DFT (PBEsol) predicts that HfLiZn (P-6m2) has a density of electronic states g(E) within roughly 0.2 eV on either side of the Fermi level of 0.602 states/eV per atom, an average electron speed at the Fermi level of 3.452 10⁵ m/s, a Hill shear modulus of 42.16 GPa, an isotropic Young's modulus in the Voigt–Reuss–Hill (VRH) scheme of 106.6 GPa, an elastic modulus C11 of 145.9 GPa and an elastic modulus C12 of 32.12 GPa.

DFT (r2SCAN) predicts that RbK2LaBr6 (R3) (+0.5% biaxial strain in the (0001) plane) has a strain energy of 0.120 meV per atom and a ⟨σ_∥⟩ (tension positive) of 0.093 GPa.